Calculated properties

crystal & system & functional & remark & soft-mode frequency ωs in the a direction [cm⁻¹] & soft-mode frequency along the b axis [cm⁻¹] & ω_soft (E ∥ c) [cm⁻¹] & soft-mode share of the a-axis lattice permittivity & soft-mode fraction of the ionic dielectric constant along b & relative contribution of the soft mode to the lattice dielectric constant along c \\
\hline
N/F co-substituted rutile TiO2 (1 N and 1 F per 16 f.u., each replacing one O) & lowest arrangement found, stress-free, space group Fmm2, the ideal rutile cell's axes a ≤ b & GGA-PBEsol & the same calculation in r2SCAN+rVV10 missed its lab check; functionals disagree on how polar it is; the cell is polar, so this may be a frozen ferroelectric's response; undoped rutile TiO2 comes out much too soft & 76 & 76 & 37 & 0.14 & 0.14 & 0.73 \\
anatase-phase TiO2 with 1 Ti replaced by Sr and 2 O replaced by F in a cell of 8 formula units & lowest arrangement found, stress-free, space group P-42m, the ideal anatase cell's axes a ≤ b & DFT-LDA & the same calculation in r2SCAN+rVV10 missed its lab check & 192 & 192 & 256 & 0.12 & 0.12 & 0.15 \\
Lu/Ta co-substituted rutile TiO2 (1 Lu and 1 Ta per 8 f.u., each replacing one Ti) & lowest arrangement found, stress-free, space group Cm, the ideal rutile cell's axes a ≤ b & GGA-PBEsol & the same calculation in r2SCAN+rVV10 missed its lab check; the cell is polar, so this may be a frozen ferroelectric's response; its symmetry isn't settled; undoped rutile TiO2 comes out much too soft & 13 & 13 & 82 & 0.89 & 0.89 & 0.46 \\
rutile TiO2 supercell (8 formula units) containing 1 oxygen vacancy and 2 Al substituting for Ti & lowest arrangement found, (101) film strained 50% of the way to the lattice of SnO2, space group P1, the ideal rutile cell's axes & r²SCAN+rVV10 & this method missed its lab check; the cell is polar, so this may be a frozen ferroelectric's response; r2SCAN+rVV10 missed a lab check of how strain shifts anatase's soft mode; undoped rutile TiO2 comes out much too soft & 242 & 263 & 126 & 0.18 & 0.15 & 0.65 \\
rutile TiO2 with 1 Ti replaced by Hf in a supercell of 16 formula units & stress-free, space group Fmmm, the ideal rutile cell's axes a ≤ b & DFT-LDA & the same calculation in r2SCAN+rVV10 missed its lab check; functionals disagree on whether it's polar; undoped rutile TiO2 comes out much too soft & 54 & 54 & 58 & 0.16 & 0.16 & 0.52 \\
Ruddlesden-Popper Sr2TiO4 & (001) film clamped to the lattice of LaNiO3, space group I4/mmm, the ideal Ruddlesden-Popper cell's axes a ≤ b & r²SCAN+rVV10 & this method missed its lab check; r2SCAN+rVV10 missed a lab check of how strain shifts anatase's soft mode & 177 & 177 & 219 & 0.39 & 0.39 & 0.33 \\
rutile TiO2 supercell (16 formula units) containing 1 oxygen vacancy and 2 Al substituting for Ti & lowest arrangement found, (101) film strained 50% of the way to the lattice of SnO2, space group P1, the ideal rutile cell's axes & GGA-PBEsol & the same calculation in r2SCAN+rVV10 missed its lab check; the rutile cell can't hold a distortion that may lower it; for one orientation of the dopants; the cell is polar, so this may be a frozen ferroelectric's response; r2SCAN+rVV10 missed a lab check of how strain shifts anatase's soft mode; undoped rutile TiO2 comes out much too soft & 77 & 77 & 86 & 0.29 & 0.29 & 0.16 \\
perovskite LaAlO3 & (110) film at +2% biaxial strain, space group C2/c, pseudocubic axes a ≤ b & GGA-PBEsol & the same calculation in r2SCAN+rVV10 missed its lab check; r2SCAN+rVV10 missed a lab check of how strain shifts anatase's soft mode & 150 & 150 & 150 & 0.18 & 0.17 & 0.58 \\
Ruddlesden-Popper Ca4Sn3O10 & stress-free, space group P21/c, the ideal Ruddlesden-Popper cell's axes a ≤ b & r²SCAN+rVV10 & this method missed its lab check; the Ruddlesden-Popper cell can't hold tilts that may lower it & 307 & 307 & 199 & 0.14 & 0.14 & 0.22 \\
perovskite SrTiO3 with 1 Zr for Ti in 4 formula units & (001) film clamped to the lattice of LaNiO3, space group P4, pseudocubic axes a ≤ b & DFT-LDA & the same calculation in r2SCAN+rVV10 missed its lab check; for one orientation of the dopants; the cell is polar, so this may be a frozen ferroelectric's response; r2SCAN+rVV10 missed a lab check of how strain shifts anatase's soft mode; omits the quantum motion that keeps real SrTiO3 non-polar & 210 & 210 & 145 & 0.48 & 0.48 & 0.29 \\
perovskite NaTaO3 & (001) film at -3% biaxial strain, space group Pna21, pseudocubic axes a ≤ b & r²SCAN+rVV10 & this method missed its lab check; the cell is polar, so this may be a frozen ferroelectric's response; r2SCAN+rVV10 missed a lab check of how strain shifts anatase's soft mode; the soft mode is very sensitive to the pseudopotentials & 99 & 99 & 64 & 0.25 & 0.25 & 0.61 \\
LaScO3 perovskite & (001) film at +3% biaxial strain, space group P21/m, pseudocubic axes a ≤ b & GGA-PBEsol & the same calculation in r2SCAN+rVV10 missed its lab check; r2SCAN+rVV10 missed a lab check of how strain shifts anatase's soft mode & 94 & 116 & 142 & 0.11 & 0.54 & 0.11 \\
rutile TiO2 supercell (8 formula units) containing 1 oxygen vacancy and 1 Be substituting for Ti & lowest arrangement found, stress-free, space group P1, the ideal rutile cell's axes a ≤ b & DFT-LDA & the same calculation in r2SCAN+rVV10 missed its lab check; the cell is polar, so this may be a frozen ferroelectric's response; undoped rutile TiO2 comes out much too soft & 129 & 245 & 146 & 0.12 & 0.20 & 0.16 \\
Ruddlesden-Popper Sr5Ti4O13 & (001) film at +2% biaxial strain, space group Cmc21, the ideal Ruddlesden-Popper cell's axes a ≤ b & DFT-LDA & the same calculation in r2SCAN+rVV10 missed its lab check; the cell is polar, so this may be a frozen ferroelectric's response; r2SCAN+rVV10 missed a lab check of how strain shifts anatase's soft mode & 53 & 53 & 176 & 0.13 & 0.13 & 0.14 \\
rs-MgO (16-f.u. supercell, 1 Mg replaced with Sr) & stress-free, space group Im-3m, pseudocubic axes a ≤ b ≤ c & DFT-LDA & the same calculation in r2SCAN+rVV10 missed its lab check & 263 & 263 & 263 & 0.15 & 0.15 & 0.15 \\
(In, W) co-doped anatase TiO2 (2 In_Ti + 1 W_Ti in 8 f.u.) & lowest arrangement found, stress-free, space group P1, the ideal anatase cell's axes a ≤ b & r²SCAN+rVV10 & this method missed its lab check; the cell is polar, so this may be a frozen ferroelectric's response & 138 & 41 & 298 & 0.26 & 0.45 & 0.07 \\
perovskite-phase SrTiO3 with Zr occupying 1 of the Ti sites in 4 formula units & (111) film at +2% biaxial strain, space group P1, pseudocubic axes a ≤ b ≤ c & DFT-LDA & the same calculation in r2SCAN+rVV10 missed its lab check; for one orientation of the dopants; the cell is polar, so this may be a frozen ferroelectric's response; r2SCAN+rVV10 missed a lab check of how strain shifts anatase's soft mode; omits the quantum motion that keeps real SrTiO3 non-polar & 50 & 117 & 146 & 0.22 & 0.28 & 0.14 \\
SrSnO3 perovskite & (001) film at -2% biaxial strain, space group P21/m, pseudocubic axes a ≤ b & GGA-PBEsol & the same calculation in r2SCAN+rVV10 missed its lab check; r2SCAN+rVV10 missed a lab check of how strain shifts anatase's soft mode & 154 & 147 & 206 & 0.21 & 0.30 & 0.13 \\
rutile TiO2 supercell (8 formula units) containing 1 oxygen vacancy and 2 Al substituting for Ti & lowest arrangement found, (100) film at 0% biaxial strain, space group Cm, the ideal rutile cell's axes & GGA-PBEsol & the same calculation in r2SCAN+rVV10 missed its lab check; r2SCAN+rVV10 missed a lab check of how strain shifts anatase's soft mode; undoped rutile TiO2 comes out much too soft & 264 & 264 & 129 & 0.16 & 0.17 & 0.41 \\
anatase-phase TiO2 with 2 Ti replaced by Ga and 2 O replaced by Cl in a cell of 8 formula units & lowest arrangement found, stress-free, space group P21, the ideal anatase cell's axes a ≤ b & DFT-LDA & the same calculation in r2SCAN+rVV10 missed its lab check; the anatase cell is probably only metastable & 297 & 297 & 507 & 0.10 & 0.10 & 0.23 \\
rutile modification of TiO2 & (111) film strained 25% of the way to the lattice of WO2, space group C2/c, the ideal rutile cell's axes a ≤ b & r²SCAN+rVV10 & this method missed its lab check; r2SCAN+rVV10 missed a lab check of how strain shifts anatase's soft mode; undoped rutile TiO2 comes out much too soft & 96 & 96 & 82 & 0.26 & 0.26 & 0.34 \\
rs-MgO (16-f.u. supercell, 2 Mg replaced with Be) & one quasi-random cell, (111) film at +2% biaxial strain, space group P1, pseudocubic axes a ≤ b ≤ c & GGA-PBEsol & the same calculation in r2SCAN+rVV10 missed its lab check; r2SCAN+rVV10 missed a lab check of how strain shifts anatase's soft mode & 393 & 371 & 365 & 0.11 & 0.12 & 0.16 \\
TiO2 anatase & (112) film at -0.5% biaxial strain, space group C2/c, the ideal anatase cell's axes a ≤ b & GGA-PBEsol & the same calculation in r2SCAN+rVV10 missed its lab check; r2SCAN+rVV10 missed a lab check of how strain shifts anatase's soft mode & 225 & 225 & 329 & 0.42 & 0.42 & 1 \\
perovskite-phase SrTiO3 with Ba occupying 1 of the Sr sites in 4 formula units & (001) film at -3% biaxial strain, space group Cmm2, pseudocubic axes a ≤ b & DFT-LDA & the same calculation in r2SCAN+rVV10 missed its lab check; for one orientation of the dopants; the cell is polar, so this may be a frozen ferroelectric's response; r2SCAN+rVV10 missed a lab check of how strain shifts anatase's soft mode; omits the quantum motion that keeps real SrTiO3 non-polar & 185 & 99 & 113 & 0.14 & 0.19 & 0.17 \\